First-principles data

[DFT (PBEsol)] α-cristobalite SiO2(101) with 4.9 single silanols per nm², band of the Si-O stretch of O bonded to Hf and Si (mixed with the rock of CH3 bonded to C; one mode per cell) at the reacting site after the step O-HfCl3* + iPrOH → O-HfCl2(OiPr)* + HCl (earlier: HfCl4 binds at O-H and loses Cl as HCl), 1.6 nm² cell (remark: another conformer than in r2SCAN+rVV10; the product may have lower forms): mean bond distance of the stretching bonds = 1.619 angstrom